Calculated properties

When a Ga atom (neighbours O at 1.83, 1.85 and 1.87 Å; nearest metal In at 3.09 Å; 1.83 Å from the defect) with the most spin in its sphere at an O vacancy (charge +1; the missing O was bonded to 2 In and 1 Ga; nearest metals Ga at 1.8 Å, In at 2.1 Å, In at 2.3 Å, In at 3.2 Å and Ga at 3.3 Å) in amorphous In-Ga-O with In:Ga = 2:1 is calculated with DFT (r2SCAN) (remark: not checked against measurements; a learned potential made the glass; the structure isn't a minimum in HSE06; it may ionize in a larger cell; this method's Ga and In couplings were 30 to 70% too small in two measured radicals; the isotropic part lacks core polarization; this form is never the stable one in HSE06), the isotropic ⁶⁹Ga hyperfine coupling is 1485 MHz, the principal ⁶⁹Ga hyperfine value (smallest in size) is 1443 MHz, the principal ⁶⁹Ga hyperfine value (middle in size) is 1446 MHz and the principal ⁶⁹Ga hyperfine value (largest in size) is 1567 MHz.